First-principles data

Q: What does HSE06 give for zinc blende gallium phosphide [F-43m]?
A: The calculated bandgap energy is 2.30 eV.
When it is measured, the band gap is 2.3 eV (zinc-blende, indirect).

Task: estimate the r²SCAN-L result for Zn6STe5 [C222].
Answer: calculated bandgap energy 1.52 eV